First-principles data

orthorhombic Al6Re (Cmcm), Re-rich by 0.2 at.%
functional: PBEsol + dilute-defect thermodynamics
remark: the same calculation in r2SCAN missed its lab check on diffusion in compounds
apparent activation energy for diffusion parallel to c by the Al vacancy mechanism at 300 °C, formation and migration energies combined: 1.42 eV
E_a,eff for Al_i-mediated diffusion along [001] at 300 °C (formation + migration): 2.01 eV